DFT results

gas-phase reaction Mo(NtBu)2(NEtMe)2 → Mo(NtBu)2(NEtMe) + NEtMe / ωB97M(2)//PBE0-D3(BJ) (remark: not checked against measurements) / bond dissociation energy at 298 K (as an enthalpy) 318.8 kJ/mol
amorphous SiO2 with 4.1 OH per nm², reaction O-H* + (O)2TaCl3* → (O)3TaCl2* + HCl (later ligand exchange; following O-H* + TaCl5 → O-TaCl4* + HCl and then O-H* + O-TaCl4* → (O)2TaCl3* + HCl; the grafted Ta is bonded to two O of the surface), 1.45 nm² cell / r2SCAN+rVV10 (remark: not checked against measurements; may be largely strain; one patch of a glass that a learned potential made) / net reaction energy to the desorbed, separated products 0.93 eV / E_rxn, adsorbed final state, no desorption 0.65 eV / energy needed to release the adsorbed product into the gas phase 0.28 eV
S/Ir(111) at 0.25 ML coverage / RPBE (remark: the added element's arrangement is assumed) / E_vac − E_F 4.99 eV
gas-phase dissociative ionization e⁻ + MoMe(CO) → MoMe⁺ + CO + 2 e⁻ / CCSD(T)//ωB97X-D3(BJ) (remark: not checked against measurements) / thermodynamic threshold energy at 0 K 8.28 eV